Within rev-vdW-DF2, adsorbed CO₂ on Mo(111) is found to have a zero-point energy change on adsorption of -0.01 eV, a net Bader charge on the adsorbate of -1.17 e, a work function change on adsorption (one adsorbate per 1.2 nm²) of 0.43 eV and a highest harmonic wavenumber of the adsorbate of 1271 cm-1.
SiBrCl3 adsorbed on Si-terminated Mo3Si(110) was studied in rev-vdW-DF2 (remark: an adsorbed state has a lower form, perhaps behind a barrier), where its zero-point energy change on adsorption equals 0.01 eV, its net Bader charge on the adsorbate equals -0.04 e, its work function change on adsorption (one adsorbate per 1.35 nm²) equals -0.33 eV and its highest harmonic wavenumber of the adsorbate equals 584 cm-1.
Within rev-vdW-DF2, Al(C₂H₅)₂(2,4-pentanedionate) on Al₃Sc(111) with Al/Sc termination (acac: acetylacetonate) is found to have a zero-point energy change on adsorption of -0.05 eV, a net Bader charge on the adsorbate of -1.73 e, a work function change on adsorption (one adsorbate per 2.03 nm²) of -0.51 eV and a highest harmonic wavenumber of the adsorbate of 3066 cm-1.
Within rev-vdW-DF2, adsorbed CH₃OH on Ni(111) is found to have a zero-point energy change on adsorption of 0.04 eV, a net Bader charge on the adsorbate of 0.02 e, a work function change on adsorption (one adsorbate per 0.85 nm²) of -0.93 eV and a highest harmonic wavenumber of the adsorbate of 3556 cm-1.